[PET-OMat-S+D3(BJ) (machine-learned potential)] trigonal WMo3Se4Te4 (P3m1, no. 156), Te-site I (I(Te)) (site 1 of 4), sublattice concentration 1/12: ΔE_sub = 0.41 eV
[WC] tetragonal CdS (cadmium sulphide) (I4/mmm, no. 139), Cd-site In (In(Cd)), +3% biaxial strain in the (001) plane, 1/16 doping (remark: doubtful: it includes the strain energy of another functional's geometry): ΔE_sub = -0.30 eV
[PET-OMat-S (machine-learned potential)] trigonal Ga4TeSSe2 (P3m1, no. 156), S-site Sb (Sb(S)), sublattice concentration 1/4 (remark: doubtful: it includes the strain energy of another functional's geometry): ΔE_sub = 1.51 eV
[r2SCAN+rVV10] trigonal WNb2 (P-3m1, no. 164), W-site Ta (Ta(W)), biaxial ε_∥ = +1% in (0001) ({111} in cubic indices), 1/9 substitution: ΔE_sub = 0.05 eV
[rev-vdW-DF2] rhombohedral Ta3WMo3 (R3m, no. 160), Ta-site Ti (Ti(Ta)) (site 3 of 3), -2.25% biaxial strain in the (0001) plane, 1/12 doping (remark: doubtful: it includes the strain energy of another functional's geometry): ΔE_sub = -0.04 eV
[MACE-MPA-0 (machine-learned potential)] ZnTe (F-43m), Sb substituting for Te, 1 in 16: ΔE_sub = 1.25 eV
[DFT-PBE] cubic Sn5Ge3 (P-43m, no. 215), Ge-site Al (Al(Ge)), sublattice concentration 1/12 (remark: doubtful: it includes the strain energy of another functional's geometry): ΔE_sub = 0.06 eV
[optB88-vdW] tetragonal RuCuAl3 (I4mm, no. 107), Al-site Sn (Sn(Al)) (next to 2 Al, 4 Cu and 4 Ru), sublattice concentration 1/15 (remark: doubtful: it includes the strain energy of another functional's geometry): ΔE_sub = 1.69 eV